Calculated properties

According to PBEsol, Hg2Ba3P4 (space group C2/m, no. 12) has a polycrystalline shear modulus in the Voigt-Reuss-Hill approximation of 28.39 GPa, a VRH Young's modulus of 71.77 GPa, a maximum zone-centre phonon frequency ω_max of the modelled cell of 414.9 cm^-1, a Voigt-Reuss-Hill Poisson ratio ν_VRH of 0.264, a longitudinal acoustic velocity (polycrystalline average) of 3.701 km s⁻¹ and a transverse elastic wave velocity in the polycrystal of 2.096 km s⁻¹.

At the r2SCAN level, tantalum-site vanadium in NbTa3K4O12 (space group Im-3m, no. 229) (1 of 6 replaced) shows an a of 7.981 angstrom, a ⟨d⟩ from the doped site to its 6 NNs of 1.950 angstrom and a ΔV_atom/V_atom of -0.101 %.

At the PET-OMat-S (machine-learned potential) level, the V_Co[0] defect (site 3 of 3) in Co7Nb3Ti3 (space group R3m, no. 160) (vs. pure elements, 52 atoms/cell) shows a formation energy E_f of 2.07 eV.

At the PBEsol+DMFT level, Co2Ca2SiN (space group Immm, no. 71) shows a highest long-lived on-site d-electron moment in the paramagnetic (PM) phase of 0.216 Bohr magnetons, a largest equal-time local magnetic moment of any d shell of 1.408 Bohr magnetons and an effective mass enhancement of 1.418.

According to RS-DDH, the V_Zn[0] defect (site 3 of 3) in Zn3Cd2Mg3O8 (space group Cm, no. 8) (32-atom supercell) has a calculated energy gap between occupied and unoccupied states of 1.794 eV, a net μ_spin per cell of 2 Bohr magnetons and a largest atomic spin magnetic moment of 0.629 Bohr magnetons.

At the r2SCAN level, the W_Al defect (site 3 of 3) in Al5Mo (space group P6_322, no. 182) (1 of 30 replaced) shows a density of states N(E) averaged over approximately EF ± 0.4 eV of 0.280 states/eV per atom.

According to r2SCAN, a neutral Fe vacancy in Mn2FeGaC (space group P4/mmm) (30-atom cell) has a density of states N(E) averaged over approximately EF ± 0.4 eV of 0.447 states/eV per atom, a spin polarization P close to the Fermi level of -26.42 %, a net μ_spin per cell of 48.74 Bohr magnetons and a largest atomic spin magnetic moment of 3.229 Bohr magnetons.

According to HSE12, a (110) surface slab of CuAgScY (≈10 Å thick, Y → La substitution at the outermost Y sites) has a density of states N(E) averaged over approximately EF ± 0.2 eV of 0.507 states/eV per atom.

According to HISS+SOC, the (001) surface of Hf2N (dihafnium nitride) (space group Pnnm, no. 58) (d_slab = 8.0 Å) has a calculated VBM–CBM gap of 0.00 eV.

According to HSE06, a neutral Ti-on-Cu antisite in Hf2TiCu4Si4 (space group C2/m) (33-atom cell) has a density of states N(E) averaged over approximately EF ± 0.4 eV of 0.317 states/eV per atom.

At the HSE06 level, the V_Sr[0] defect in ZnSrOTe (space group P6_3mc, no. 186) (32-atom supercell) shows a calculated energy gap between occupied and unoccupied states of 0.000 eV.

At the PBEsol level, the N_C defect (site 4 of 8) in Nb3Si5C8 (space group P3m1, no. 156) (N doping level: 12.5%) shows a density of states N(E) averaged over approximately EF ± 0.4 eV of 0.419 states/eV per atom.

According to r2SCAN, GaSrBa2 (space group P4/mmm, no. 123) has a calculated VBM–CBM gap of 0.00 eV.

At the r2SCAN level, NbMo3 (space group Immm) shows a Debye temperature (elastic) of 439.3 K.

At the HSE12 level, GaIn2Zr (space group P4/mmm, no. 123) shows a density of states N(E) averaged over approximately EF ± 0.4 eV of 0.319 states/eV per atom.

According to r2SCAN, a (100)-oriented Co3Mn surface (space group I4/mmm, no. 139) (d_slab = 6.9 Å) (remark: doubtful) has a work function Φ of 4.44 eV.